First-principles data

[r2SCAN] lanthanum gold zinc silicide La2Au3ZnSi4 (space group P-4m2): interband ε2 (3 eV) = 16, interband ε2 (5 eV) = 6.9
[r2SCAN+rVV10 shifted to the HSE06 gap] C8H8O5 (space group P-1): refractive index at 589 nm (at 27° from a) = 1.48, refractive index at 589 nm (at 38° from b) = 1.78, refractive index at 589 nm (at 29° from c) = 1.84
[r2SCAN+rVV10] Rb3Ba2USe6 (space group C2/m): electrons per atom (filled shells, Rb 4p) = 6.0, band centre from the valence band top (filled shells, Rb 4p) = -10.40 eV, electrons per atom (filled shells, Ba 5p) = 6.0, band centre from the valence band top (filled shells, Ba 5p) = -12.05 eV, electrons per atom (filled shells, U 6d) = 2.6, electrons per atom (filled shells, U 5f) = 2.8
[HSE06] CuC3N7H4 (space group P-1): sizes of the largest moments within atomic spheres (Cu) = 0.67 μB